First-principles data

According to r²SCAN, a (-111) slab of KTl3Cr2V2Cl10F2 [P1] (remark: may be polar) has a surface energy of 0.41 J/m2.